First-principles data

1. Li<sub>3</sub>AgSi<sub>2</sub>O<sub>6</sub> (P2<sub>1</sub>, no. 4): HSE theoretical smallest direct gap 4.014 eV
2. magnesium lead sulfide (MgPb<sub>3</sub>S<sub>4</sub>) (P3m1, no. 156): vdW-DF-cx theoretical smallest direct gap 1.552 eV
3. strontium tantalum niobium oxide (Sr<sub>2</sub>TaNbO<sub>7</sub>) (Cm, no. 8), under biaxial strain of -4.5% in the (001) plane, other dimensions fixed: GGA-PBEsol theoretical smallest direct gap 4.280 eV
4. scandium yttrium oxide (ScYO<sub>3</sub>) (R-3, no. 148): r²SCAN theoretical smallest direct gap 5.123 eV
5. n = 2 Ruddlesden–Popper Sr<sub>3</sub>Ti<sub>2</sub>O<sub>7</sub>, under biaxial strain of +1.6% in the (001) plane, other dimensions fixed: revM06 theoretical smallest direct gap 5.675 eV
6. Zn3HgW2O8 (P1), +2.4% uniaxial strain along [001], other dimensions held: GGA-PBEsol theoretical smallest direct gap 1.342 eV
7. ordered ZnS<sub>0.5</sub>Te<sub>0.5</sub> (P3m1, no. 156), +1.5% [0001] uniaxial strain: LDA (remark: doubtful: the gap is so narrow that the bands may be crossed or inverted) theoretical smallest direct gap 0.049 eV
8. B<sub>6</sub>AsP<sub>3</sub>Sb<sub>2</sub> (P1, no. 1): LDA theoretical smallest direct gap 1.021 eV
9. BaS2 (Immm), +2.4% biaxial strain in the (010) plane: DD-PBE0 theoretical smallest direct gap 2.913 eV
10. BaCu<sub>2</sub>GeS<sub>3</sub>Se (P1, no. 1), under biaxial strain of +2% in the (100) plane, other dimensions fixed: HSE theoretical smallest direct gap 2.026 eV
11. Ag<sub>2</sub>CuAsTe<sub>4</sub> (I-4, no. 82), (110) biaxial strain, ε = +2%: HISS (remark: doubtful) theoretical smallest direct gap 0.530 eV
12. ordered MgS<sub>0.5</sub>Se<sub>0.5</sub> (R-3m, no. 166), (0001) biaxial strain, ε = +1%: GGA-PBEsol theoretical smallest direct gap 2.663 eV
13. Cd4SnSe2Te3 (R3m), on the lattice of Pb4SnSe2Te3: HSE theoretical smallest direct gap 0.578 eV
14. BaMg2O3 (Immm): GGA-PBEsol theoretical smallest direct gap 3.271 eV
15. sodium beryllium phosphide (NaBeP) (P6<sub>3</sub>/mmc, no. 194): HSE theoretical smallest direct gap 2.579 eV
16. Al$_3$ScInN$_5$ (R3m), on the lattice of InGaAl3N5: HSE theoretical smallest direct gap 2.776 eV